amorphous oxide with a metal composition of In:Ga:Zn = 1:3:6, O atom (bonded to 4 Zn; 2.60 Å from the defect) at an O vacancy holding one H (charge -1; as H on metal; the missing O was bonded to 1 Ga and 3 Zn; nearest metals Zn at 1.5 Å, Ga at 1.7 Å, Zn at 2.0 Å, Zn at 2.3 Å and Ga at 3.5 Å) by r²SCAN (remark: not checked against measurements; a learned potential made the glass; metals trap two of the electrons, and in HSE06 such forms are almost never as stable as charge +1; without the cell's charged background, about 0.2 eV higher per unit of positive charge; with the core hole its sign may differ) => initial-state O 1s core-level binding energy shift relative to the O average in the defect-free film 0.12 eV, defect-induced initial-state shift in the O 1s binding energy of the same atom -0.34 eV
amorphous oxide with a metal composition of In:Ga:Zn = 1:4:1, O atom (bonded to 2 In and 2 Ga; to 1 In and 2 Ga without the defect; 3.46 Å from the defect) at an O vacancy (charge +2; the missing O was bonded to 2 In and 1 Ga; nearest metals In at 2.3 Å, Ga at 2.7 Å, In at 2.8 Å, Ga at 3.1 Å and Ga at 3.3 Å) by r²SCAN (remark: not checked against measurements; a learned potential made the glass; without the cell's charged background, about 0.2 eV higher per unit of positive charge; with the core hole its sign may differ) => initial-state O 1s core-level binding energy shift relative to the O average in the defect-free film 0.42 eV, defect-induced initial-state shift in the O 1s binding energy of the same atom 0.04 eV